In experiments on Ag (Fm-3m), the mean surface energy is 1.14 J/m² (crystal-vapor).
Task: estimate the SCC-DFTB (tight binding) result for the (0001) surface plane of hcp Ag [P63/mmc] (9.5 Å film).
Answer: surface formation energy 1.07 J/m^2

Task: estimate the SevenNet-0 (machine-learned potential) result for the (100) surface plane of β-GaAlO3 (11.7 Å film).
Answer: surface formation energy 0.60 J/m^2

Task: estimate the PET-OMAD-S (machine-learned potential) result for the (11-20) surface plane of hexagonal HfMoN2 [P-6m2] (7.4 Å film).
Answer: surface formation energy 1.70 J/m^2

Q: What does PBE+D3 give for the (110) surface of NaS2 [I-42d] (6.9 Å film) (remark: doubtful: it includes the strain energy of another functional's geometry)?
A: The surface formation energy is 0.43 J/m^2.

Task: estimate the PBE+D3 result for the (11-20) surface of Ga5P4As [R3m] (7.8 Å film) (remark: doubtful: it includes the strain energy of another functional's geometry).
Answer: surface formation energy 0.90 J/m^2

Task: estimate the MACE-MPA-0 (machine-learned potential) result for the (110) surface plane of cubic MgEu [Pm-3m] (11.3 Å film).
Answer: surface formation energy 0.53 J/m^2

Task: estimate the PET-OMAD-S (machine-learned potential) result for the (110) surface plane of galena (PbS) (6.3 Å film).
Answer: surface formation energy 0.67 J/m^2

Q: What does PET-OMat-S (machine-learned potential) give for the (001) surface of Fe2CoO3 [I4/mmm] (6.3 Å film)?
A: The surface formation energy is 0.70 J/m^2.

In the lab, Pt (Fm-3m) shows a mean surface energy of 2.28 J/m² (at the melting point).
Task: estimate the MEAM (force field) result for the (110) surface plane of face-centered cubic Pt (4.2 Å film).
Answer: surface formation energy 2.08 J/m^2

As measured, Pb (Fm-3m) has a mean surface energy of 0.62 J/m² (high temperature, printed temperature unit doubtful).
Q: What does PW91 give for the (001) surface plane of cubic Pb [Fm-3m] (7.4 Å film) (remark: doubtful: it includes the strain energy of another functional's geometry)?
A: The surface formation energy is 0.36 J/m^2.

Q: What does PBE+D3(BJ) give for the (010) surface plane of monoclinic AgBi2S3Br [P21/m] (6.0 Å film) (remark: doubtful: it includes the strain energy of another functional's geometry)?
A: The surface formation energy is 0.74 J/m^2.

Q: What does PBE give for the (010) surface plane of orthorhombic ZrPtSi [Pnma] (7.8 Å film)?
A: The surface formation energy is 2.25 J/m^2.